DFT results

Calculations on CdSnSb2 [R3m] with SevenNet-l3i5 (machine-learned potential) yield a mean atomic volume of 36 Å³ per atom.